HSE predicts that an O vacancy with added N near the interface of amorphous Al2O3 on amorphous InGaZnO4 (2.5 Å into the amorphous InGaZnO4 from interface 2) (remark: one site in one model; includes a wider rearrangement of the stack; not checked against measurements) has an energy required to remove the N atom to a free atom, with the Fermi level at the CBM of amorphous InGaZnO4 of 5.07 eV.